Simulation summary

[PBEsol on HSE06 geometries] monoclinic zirconium(IV) oxide, Mg_Zr-Cl_O pair, charge -2, spin 1/2, on the O site with 3 Zr at a mean 2.09 Å, about C1 symmetry, nucleus: Zr with 7 O at 2.07 to 2.27 Å, 3.18 Å from the atom with the most spin (remark: not checked against measurements): quadrupole coupling eQVzz/h of ⁹¹Zr = -10.6 MHz
[DD-PBE0 on HSE06 geometries] HfZrO4 (hafnium zirconate) [Pc], S_O, polar orthorhombic phase, Hf and Zr in alternate (001) planes, charge -1, spin 1/2, on the O site with 1 Hf and 2 Zr at a mean 2.11 Å, about C1 symmetry, nucleus: Zr with 7 O at 2.01 to 2.34 Å, 3.83 Å from the atom with the most spin (remark: not checked against measurements): quadrupole coupling eQVzz/h of ⁹¹Zr = 31.6 MHz
[DD-PBE0 on HSE06 geometries] zircon-type ZrSiO4, P_Si-N_O pair, charge +1, spin 1/2, about Cs symmetry, nucleus: Zr with 7 O at 2.12 to 2.42 Å and 1 N at 2.33 Å, 2.33 Å from the atom with the most spin: quadrupole coupling eQVzz/h of ⁹¹Zr = -32.4 MHz, net spin on the atom (in its Voronoi cell) = -0.012 electrons